Calculated properties

NbTaTi (#107) by DFT-r2SCAN => ΔE_f 0.07 eV per atom